## NbAu3 (Fm-3m)
r2SCAN meta-GGA results
remark: doubtful: it includes the strain energy of another functional's geometry
enthalpy of mixing ΔH_mix with respect to pure Im-3m niobium and Im-3m gold: -38.87 meV per atom